Task: estimate the r2SCAN result for orthorhombic Cu7Ag (Pmmm).
Answer: shear modulus of elasticity 46 GPa and Young's modulus (Y) 125 GPa

Q: What does r2SCAN give for antiperovskite Eu3SnO?
A: The total magnetic moment per atom is 4.20 μB/atom.